Calculated properties

- CsAlTe2 [C2/c]: HSE06 computed electronic band gap 2.78 eV
- alpha-LaB$_3$O$_6$: r2SCAN computed electronic band gap 5.44 eV
- CaPd6Bi [Fm-3m]: r2SCAN computed electronic band gap 0.00 eV
- AlTaO$_4$ (aluminum tantalum oxide) [C2/m, #12]: r2SCAN computed electronic band gap 4.67 eV
- BaIr$_6$B$_2$ (barium iridium boride) [P4/mmm, #123]: PBE computed electronic band gap 0.00 eV
- YTeF [P4/nmm]: r2SCAN computed electronic band gap 1.34 eV
- LiBeSi [P63/mmc]: PBE computed electronic band gap 0.00 eV
- PaC (protactinium carbide) [Pmmm, #47]: r²SCAN+rVV10 computed electronic band gap 0.00 eV
- TmAgS$_2$ (thulium silver sulfide) [I4$_1$md, #109]: r2SCAN (remark: 4f levels left out) computed electronic band gap 1.32 eV
- Ba$_2$BiInO$_6$ (barium bismuth indium oxide) [R-3, #148]: HSE06 computed electronic band gap 1.47 eV
- D023-ZrGa$_3$: r2SCAN computed electronic band gap 0.00 eV
- Be2AlCN [P63/mmc]: HSE06 computed electronic band gap 2.99 eV
- KTlBr$_2$ (potassium thallium bromide) [R-3m, #166]: HSE06 computed electronic band gap 4.11 eV
- Ca$_2$Ag$_3$TaO$_6$ (calcium silver tantalum oxide) [C2/m, #12]: HSE06 computed electronic band gap 3.23 eV
- Hf$_2$Br$_6$Cl [P-1, #2]: vdW-DF-cx computed electronic band gap 0.22 eV
- CeTaC$_2$ (cerium tantalum carbide) [Pnma, #62]: r2SCAN computed electronic band gap 0.00 eV